{"compound": "Hf2Cu2Al", "space_group": "P4/mbm", "method": "r2SCAN", "optical reflectivity R at 450 nm [%]": 54, "optical reflectivity R at 550 nm [%]": 57, "optical reflectivity R at 633 nm [%]": 58, "optical reflectivity R at 650 nm [%]": 58}
{"compound": "monoclinic HfZr2Pd4P4", "space_group": "Pm", "method": "r2SCAN", "average QTAIM charge of Hf [e]": 1.84, "average QTAIM charge of Zr [e]": 1.72, "average QTAIM charge of Pd [e]": -0.38, "average QTAIM charge of P [e]": -0.94}